Ir2FeAl in P4/mmm by DFT-r2SCAN => formation energy per atom -0.6 eV per atom
LaVSe4 in P-1 by r2SCAN+rVV10 => formation energy per atom -1.3 eV per atom
RbBa2TaO5 in Immm by DFT-r2SCAN => formation energy per atom -2.9 eV per atom
Ta6W5Mn in Immm by DFT-r2SCAN => formation energy per atom -0.1 eV per atom
Co3Ga2Al in P4/mmm by DFT-r2SCAN => formation energy per atom -0.3 eV per atom
FeCo6Pt12 in R-3 by DFT-r2SCAN => formation energy per atom -0.1 eV per atom
CmBrCl2 in Pm by r2SCAN+rVV10 => formation energy per atom -2.4 eV per atom
La6ZnSn2 in P-62m by DFT-r2SCAN => formation energy per atom -0.6 eV per atom